pristine monoclinic HfO2(001), Mo atom (bonded to 6 C) of intact adsorbed Mo(CO)6, at a coverage of 0.95/nm² by r²SCAN on r²SCAN+rVV10 geometries (remark: the surface is metastable, as it has a lower form; a bond of the surface opens) → Q_Bader of Mo (ground state) 1.42 e, Mo Bader charge (core-hole state, incl. hole charge) 1.12 e, increase in the adsorbate's Bader electron population with the core hole (an overestimate of the charge transfer) 0.17
α-cristobalite SiO2(101) with a single-silanol density of 4.9 nm⁻², band of the symmetric C-H stretch of CH3 bonded to Si (2 modes per cell) at the reacting site after the step O-H* + SiMe3(OMe) → O-SiMe2(OMe)* + CH4, simulation cell of 1.6 nm² by rev-vdW-DF2 (remark: not checked against measurements; the product may have lower forms) → infrared intensity per cell for polarization perpendicular to the surface 4.8 km/mol